Task: estimate the transition-state theory on r2SCAN+rVV10 result for the reaction MoCl5 → MoCl4* + Cl* at a full inhibitor layer of 1,2-ethanedithiol (bound by ethanedithiol → C2H5S2* + ½ H2; 3.4 per nm²) on clean TiN(100) surface (A = 1.78 nm², P = 10 Pa) (remark: not checked against measurements; from a constrained structure, not a true saddle; its electronic state is in doubt; other bonds change too; the adsorbed precursor is ionized, so this holds only at about one per cell; the inhibitors move aside, over an unknown barrier; the rate leaves out the wait in a deeper state, so may be far too fast; the reference layer relaxed to a lower form; the top may be a constrained point on the way into the layer; with estimated vibrations).
Answer: Arrhenius E_a of the reaction from the adsorbed state at 400 °C 0.36 eV, log10 of the first-order pre-exponential factor for reaction of the adsorbed species in s⁻¹ at 400 °C 11.2 and decadic logarithm of the rate coefficient in s⁻¹ for reaction out of the adsorbed state at 400 °C 8.5

Task: estimate the transition-state theory on r2SCAN+rVV10 result for the reaction MoO2Cl2 → MoO2Cl* + Cl* at a full inhibitor layer of (dimethylamino)trimethylsilane (bound by SiMe3(NMe2) + H* → SiC3H9* + C2H7N; 3.1 per nm²) on hydroxylated m-HfO2(-111) (2.3 terminal OH/nm², 2.3 bridging OH/nm²) (A = 1.31 nm², P = 10 Pa) (remark: not checked against measurements; from a constrained structure, not a true saddle; the top may be a constrained point on the way into the layer; the top of the way in, as none of the reaction's own was located; with estimated vibrations).
Answer: Arrhenius E_a of the reaction from the adsorbed state at 400 °C 0.60 eV, log10 of the first-order pre-exponential factor for reaction of the adsorbed species in s⁻¹ at 400 °C 11.1, decadic logarithm of the rate coefficient in s⁻¹ for reaction out of the adsorbed state at 400 °C 6.6 and lg(r_f / s⁻¹) per site, reverse reaction excluded, T = 400 °C -3.8

Q: What does transition-state theory on ωB97M-V//r2SCAN+rVV10 give for the reaction Mo(PhEt)(PhEt·H)* + H2 → MoH(PhEt)(PhEt·H)* + H* (with that H on an atom that held the fragment, and then MoC16H22 leaves to the gas) on amorphous SiO2 with 4.1 OH per nm² after the reaction O-H* + Mo(PhEt)2 → O-Mo(PhEt)(PhEt·H)* (A = 1.45 nm², P = 10 Pa) (remark: not checked against measurements; a lower path may exist; an approximate top, which may be no true saddle; one patch of a glass that a learned potential made; the precursor's own reaction is doubtful; the saddle covers only part of the step; the slab has a lower form)?
A: The Arrhenius E_a of the reaction from the adsorbed state at 250 °C is 1.01 eV, the decadic logarithm of the rate coefficient in s⁻¹ for reaction out of the adsorbed state at 250 °C is 1.4, the log10 of the rate constant of the reverse reaction in s⁻¹ at 250 °C is 4.6 and the log10 of the reactive uptake coefficient at 250 °C is -11.4.